Calculated properties

TlCoCrF$_6$ [Cm] was studied in r2SCAN+U shifted to the HSE06 gap, where its direct absorption onset at α = 1 μm⁻¹ equals 4.64 eV, its calculated absorption onset energy minus bandgap equals 0.82 eV, its direct absorption onset at α = 10 μm⁻¹ equals 6.58 eV, its 589 nm absorption coefficient due to k-conserving transitions equals 0.00 per μm and its limiting efficiency of a 0.5-micrometre-thick solar cell based on the direct absorption spectrum equals 0.0 %.
Within r²SCAN, Ag4Zn2Ga5 [C2/m] is found to have an unscreened Drude plasma frequency ħω_p of 7.66 eV, a lowest unscreened intraband plasma energy over electric-field directions of 6.54 eV, a lowest volume plasmon energy E$_p$ of 11.60 eV, a localized surface plasmon resonance quality factor −ε$_1$/ε$_2$ at 633 nm of 1.5, a fraction of incident sunlight absorbed by an opaque specimen of 17 % and a light transmittance τ$_v$ of a 10 nm layer of 18 %.